Computed values

Compound, Symmetry, Case, Theory, E_surf [J/m²]
GaIn8Ag3, I4/mmm, (112)-oriented surface, r2SCAN meta-GGA, 0.56
MgYB4, Cmmm, (221)-oriented surface, r2SCAN meta-GGA, 1.82
TaHfMgN3, P-6m2, (10-10)-oriented surface, r2SCAN meta-GGA, 1.96
ScOsGe, P-62m, (20-21) surface, DFT (PBEsol), 2.10